Compound  Symmetry  Theory  Result
MnFe2Co3  P4/mmm  r2SCAN  frequency of the lowest Γ-point optical mode (negative values denote imaginary frequencies) 157.7 cm-1
MgCd3SeTe3  R3m  PET-OMat-S (machine-learned potential)  E_form -0.62 eV atom⁻¹